Na4ThW4O16 (space group I41/a)
functional: DFT-r2SCAN
m*_DOS (electrons): 4.7 m_0
effective DOS Nc (T = 300 K): 2.6e+20 per cm³
energy distance from the lowest conduction band to the next: 0.00 eV
hole mass: 14 m_0
density-of-states mass md* for holes: 15 m_0
VB effective density of states at 300 K: 1.4e+21 per cm³

orthorhombic NpMgRbTe₃ (space group #63)
functional: r2SCAN+rVV10
m*_DOS (electrons): 3.8 m_0
effective DOS Nc (T = 300 K): 1.8e+20 per cm³
energy offset of the next same-spin conduction band: 0.00 eV
spin splitting between the conduction band edges: 0.45 eV
hole mass: 0.67 m_0
density-of-states mass md* for holes: 1.2 m_0

triclinic C₁₄H₁₅N₅S (space group #2)
functional: r2SCAN+rVV10
m*_DOS (electrons): 7.5 m_0
effective DOS Nc (T = 300 K): 5.2e+20 per cm³
energy distance from the lowest conduction band to the next: 0.15 eV
hole mass: 2.1 m_0
density-of-states mass md* for holes: 2.2 m_0
VB effective density of states at 300 K: 8.2e+19 per cm³

Hg3VSe2F6 (space group C2/m)
functional: r2SCAN+U+rVV10
m*_DOS (electrons): 4.8 m_0
effective DOS Nc (T = 300 K): 2.7e+20 per cm³
energy offset of the next same-spin conduction band: 0.01 eV
spin splitting between the conduction band edges: 0.67 eV
hole mass: 22 m_0
density-of-states mass md* for holes: 14 m_0

triclinic V₂AuO₆ (space group #2)
functional: r2SCAN+U
m*_DOS (electrons): 3.8 m_0
effective DOS Nc (T = 300 K): 1.9e+20 per cm³
energy offset of the next same-spin conduction band: 0.62 eV
hole mass: 15 m_0
density-of-states mass md* for holes: 17 m_0
VB effective density of states at 300 K: 1.7e+21 per cm³

Tl3La2TmS6 (space group C2/m)
functional: r2SCAN+rVV10
m*_DOS (electrons): 1.4 m_0
effective DOS Nc (T = 300 K): 4e+19 per cm³
energy distance from the lowest conduction band to the next: 0.26 eV
hole mass: 0.42 m_0
density-of-states mass md* for holes: 0.44 m_0
VB effective density of states at 300 K: 7.3e+18 per cm³

rhombohedral FeSnF₆·6H₂O (space group #148)
functional: r2SCAN+U+rVV10
m*_DOS (electrons): 0.53 m_0
effective DOS Nc (T = 300 K): 9.7e+18 per cm³
energy offset of the next same-spin conduction band: 1.55 eV
spin splitting between the conduction band edges: 0.04 eV
density-of-states mass md* for holes: 26 m_0
VB effective density of states at 300 K: 3.3e+21 per cm³

rhombohedral PaTlSe₃ (space group #148)
functional: r2SCAN+rVV10
m*_DOS (electrons): 15 m_0
effective DOS Nc (T = 300 K): 1.4e+21 per cm³
energy distance from the lowest conduction band to the next: 0.01 eV
hole mass: 0.70 m_0
density-of-states mass md* for holes: 0.74 m_0
VB effective density of states at 300 K: 1.6e+19 per cm³

La2NiPtO6 (space group C2/m)
functional: r2SCAN+U
m*_DOS (electrons): 4.8 m_0
effective DOS Nc (T = 300 K): 2.7e+20 per cm³
energy offset of the next same-spin conduction band: 0.18 eV
hole mass: 2.0 m_0
density-of-states mass md* for holes: 1.9 m_0
VB effective density of states at 300 K: 6.5e+19 per cm³

monoclinic USr₂Cs₃S₆ (space group #12)
functional: r2SCAN+rVV10
m*_DOS (electrons): 7.9 m_0
effective DOS Nc (T = 300 K): 5.5e+20 per cm³
energy offset of the next same-spin conduction band: 0.01 eV
spin splitting between the conduction band edges: 0.42 eV
density-of-states mass md* for holes: 20 m_0
VB effective density of states at 300 K: 2.3e+21 per cm³

rhombohedral SrRaSe₂ (space group #166)
functional: r2SCAN+rVV10
m*_DOS (electrons): 1.0 m_0
effective DOS Nc (T = 300 K): 2.6e+19 per cm³
energy distance from the lowest conduction band to the next: 2.60 eV
hole mass: 0.93 m_0
density-of-states mass md* for holes: 1.3 m_0
VB effective density of states at 300 K: 3.5e+19 per cm³

Na4IrO4 (space group I4/m)
functional: DFT-r2SCAN
m*_DOS (electrons): 15 m_0
effective DOS Nc (T = 300 K): 1.4e+21 per cm³
energy offset of the next same-spin conduction band: 0.00 eV
hole mass: 6.7 m_0
density-of-states mass md* for holes: 5.8 m_0
VB effective density of states at 300 K: 3.5e+20 per cm³

rhombohedral iron chlorine boracite (Fe₃B₇O₁₃Cl) (space group #161)
functional: r2SCAN+U
m*_DOS (electrons): 10 m_0
effective DOS Nc (T = 300 K): 8.1e+20 per cm³
energy offset of the next same-spin conduction band: 0.02 eV
density-of-states mass md* for holes: 30 m_0
VB effective density of states at 300 K: 4.2e+21 per cm³
splitting between the top valence band and the next same-spin band: 0.02 eV

monoclinic CoBaF₅ (space group #12)
functional: r2SCAN+U
m*_DOS (electrons): 32 m_0
effective DOS Nc (T = 300 K): 4.6e+21 per cm³
energy offset of the next same-spin conduction band: 0.15 eV
hole mass: 13 m_0
density-of-states mass md* for holes: 19 m_0
VB effective density of states at 300 K: 2.1e+21 per cm³

monoclinic MnBi₄Se₇ (space group #8)
functional: r2SCAN+rVV10
m*_DOS (electrons): 0.51 m_0
effective DOS Nc (T = 300 K): 9.1e+18 per cm³
energy offset of the next same-spin conduction band: 0.13 eV
hole mass: 1.3 m_0
density-of-states mass md* for holes: 1.9 m_0
VB effective density of states at 300 K: 6.7e+19 per cm³

rhombohedral Bi₂AgK₅ (space group #166)
functional: r2SCAN+rVV10
m*_DOS (electrons): 0.16 m_0
effective DOS Nc (T = 300 K): 1.6e+18 per cm³
energy distance from the lowest conduction band to the next: 1.86 eV
hole mass: 2.3 m_0
density-of-states mass md* for holes: 5.9 m_0
VB effective density of states at 300 K: 3.6e+20 per cm³

C28H22N2Nd2O18 (space group P-1)
functional: r2SCAN+rVV10
m*_DOS (electrons): 9.9 m_0
effective DOS Nc (T = 300 K): 7.8e+20 per cm³
energy distance from the lowest conduction band to the next: 0.00 eV
hole mass: 6.8 m_0
density-of-states mass md* for holes: 6.7 m_0
VB effective density of states at 300 K: 4.4e+20 per cm³

Na3Sc2NpSe6 (space group C2/m)
functional: DFT-r2SCAN
m*_DOS (electrons): 1.3 m_0
effective DOS Nc (T = 300 K): 3.6e+19 per cm³
energy offset of the next same-spin conduction band: 0.01 eV
hole mass: 6.5 m_0
density-of-states mass md* for holes: 4.3 m_0
VB effective density of states at 300 K: 2.3e+20 per cm³

PdF5 (space group C2/c)
functional: r2SCAN+rVV10
m*_DOS (electrons): 11 m_0
effective DOS Nc (T = 300 K): 8.6e+20 per cm³
energy offset of the next same-spin conduction band: 0.00 eV
spin splitting between the conduction band edges: 0.50 eV
hole mass: 6.8 m_0
density-of-states mass md* for holes: 9.8 m_0

cubic ScCuCs₂Br₆ (space group #225)
functional: r2SCAN+rVV10
m*_DOS (electrons): 17 m_0
effective DOS Nc (T = 300 K): 1.7e+21 per cm³
energy distance from the lowest conduction band to the next: 0.00 eV
hole mass: 1.7 m_0
density-of-states mass md* for holes: 11 m_0
VB effective density of states at 300 K: 8.8e+20 per cm³

CsTlZnCl4 (space group P21/m)
functional: r2SCAN+rVV10
m*_DOS (electrons): 1.7 m_0
effective DOS Nc (T = 300 K): 5.4e+19 per cm³
energy distance from the lowest conduction band to the next: 0.19 eV
hole mass: 1.5 m_0
density-of-states mass md* for holes: 2.3 m_0
VB effective density of states at 300 K: 8.6e+19 per cm³

hexagonal lithium closo-decaborate (Li₂B₁₀H₁₀) (space group #181)
functional: DFT-r2SCAN
m*_DOS (electrons): 3.7 m_0
effective DOS Nc (T = 300 K): 1.8e+20 per cm³
energy distance from the lowest conduction band to the next: 0.00 eV
hole mass: 42 m_0
density-of-states mass md* for holes: 20 m_0
VB effective density of states at 300 K: 2.2e+21 per cm³

tetragonal UNaRb₂F₈ (space group #119)
functional: r2SCAN+U
m*_DOS (electrons): 18 m_0
effective DOS Nc (T = 300 K): 2e+21 per cm³
energy offset of the next same-spin conduction band: 0.00 eV
spin splitting between the conduction band edges: 0.74 eV
density-of-states mass md* for holes: 22 m_0
VB effective density of states at 300 K: 2.5e+21 per cm³

K2FeIO6 (space group Fm-3m)
functional: DFT-r2SCAN
m*_DOS (electrons): 0.71 m_0
effective DOS Nc (T = 300 K): 1.5e+19 per cm³
energy offset of the next same-spin conduction band: 0.46 eV
hole mass: 1.6 m_0
density-of-states mass md* for holes: 3.2 m_0
VB effective density of states at 300 K: 1.5e+20 per cm³